{"formula": "single Ir adatom on 4H-SiC(0001), with one H on each top Si atom", "xc": "r2SCAN+rVV10", "remark": "the adatom is metastable, as it's lower once it enters or rearranges the surface; it has partly or wholly broken a bond of the surface", "nearest-neighbour distance to H at the preferred adsorption site [angstrom]": 1.58, "vertical adatom height in the most favourable adsorption site, referenced to the clean surface's outermost atom [angstrom]": 0.42, "net Bader charge at the lowest-energy adsorption site [e]": -0.53, "adatom local spin magnetic moment, magnitude, by Hirshfeld analysis at the energetically most favourable site [Bohr magnetons]": 0.73}
{"formula": "isolated Al adatom on H-passivated Si(111) with one H per top-layer Si atom", "xc": "r2SCAN+rVV10", "remark": "the adatom is only metastable, as it can react with the surface; may depend on the cell and k-mesh", "minimum adatom–H distance at the TS of the lowest-barrier hop [angstrom]": 2.23, "perpendicular height at the transition state for the most favourable hop, referenced to the clean surface's highest atom [angstrom]": 0.51, "Hirshfeld spin moment (absolute value) of the diffusing adatom at the top of the lowest hopping barrier [Bohr magnetons]": 0.21}
{"formula": "single Rh adatom on diamond(111), with one H on each top C atom", "xc": "r2SCAN+rVV10", "remark": "it has partly or wholly broken a bond of the surface", "nearest-neighbour distance to H at the preferred adsorption site [angstrom]": 1.55, "vertical adatom height in the most favourable adsorption site, referenced to the clean surface's outermost atom [angstrom]": 0.85, "net Bader charge at the lowest-energy adsorption site [e]": 0.23, "adatom local spin magnetic moment, magnitude, by Hirshfeld analysis at the energetically most favourable site [Bohr magnetons]": 0.90}